Calculated properties

compound	space group	case	functional	remark	result
MgCdHg2Te4	I-4m2	-	MACE-MPA-0 (machine-learned potential)	-	Voigt–Reuss–Hill shear modulus 13.03 GPa; E_VRH 34.66 GPa; stiffness matrix element C11 72.04 GPa; stiffness matrix element C12 29.23 GPa; stiffness matrix element C13 22.01 GPa; stiffness matrix element C33 36.84 GPa
potassium cadmium cobalt fluoride (KCdCoF6)	Imma, No. 74	-	PBE+U	-	average volume per atom 15.4 Å³/atom
strontium copper palladium phosphide (Sr2CuPd3P4)	P-4m2, No. 115	(001) plane strained biaxially by +3%	revTPSS	doubtful	DOS near EF (about ±0.2 eV) 0.409 states/eV per atom
Au1 Co1 In6 Ni1 Pd1	Pm, No. 6	(001) plane strained biaxially by -3%	TM	-	DOS near EF (about ±0.2 eV) 0.375 states/eV per atom